Calculated properties

Calculations on PtRh4 (Immm) with r2SCAN yield a C44 of 179 GPa, a C55 of 114 GPa and a C66 of 178 GPa.

With r2SCAN, we obtain for potassium pyrotellurite (P21/c) a C44 of 22.2 GPa, a C55 of 14.3 GPa, a C66 of 12.8 GPa, a C15 of 1.4 GPa, a C25 of 0.6 GPa and a C35 of 1.9 GPa.